First-principles data

Compound; Functional; Remark; Result
CrSb(10-10) deposited on ScGe(010); r²SCAN+rVV10; -; "interface separation energy 1.61 J/m^2; minimum interfacial distance 2.72 Å; contact potential 2.22 eV"
W5Si3(110) deposited on PtCoO2(0001); r²SCAN+rVV10; -; "interface separation energy 6.66 J/m^2; minimum interfacial distance 2.44 Å; contact potential -0.60 eV"
Pb(111) on YF3(111) (β-YF3 structure); r²SCAN+rVV10; this method failed a lab check: a work of adhesion's change between two substrates; "work of interfacial separation per unit area 0.33 J/m^2; Wad (capped at 2γ_metal) 0.33 J/m^2; equilibrium contact angle 107 deg"
Nb5Se4(110) deposited on TiAl(001); r²SCAN+rVV10; -; "interface separation energy 2.83 J/m^2; minimum interfacial distance 2.51 Å; contact potential -0.96 eV"
Sr(001)/TiC(001) interface; r²SCAN+rVV10; -; "work of interfacial separation per unit area 1.28 J/m^2; Wad (capped at 2γ_metal) 0.84 J/m^2; equilibrium contact angle 0 deg; vertical distance across the interface 2.58 Å"
Pd(111)/BeO(10−10) interface; r²SCAN+rVV10; this method failed a lab check: a work of adhesion's change between two substrates; "work of interfacial separation per unit area 0.90 J/m^2; Wad (capped at 2γ_metal) 0.90 J/m^2; equilibrium contact angle 122 deg"
C2/m CoGe(001) on R-3m PtTe(0001); r²SCAN+rVV10; -; "interface separation energy 1.86 J/m^2; minimum interfacial distance 2.43 Å; contact potential -0.88 eV"
Hf(0001) deposited on WO3(001); r²SCAN+rVV10; this method failed a lab check: work of separation; interface separation energy 3.32 J/m^2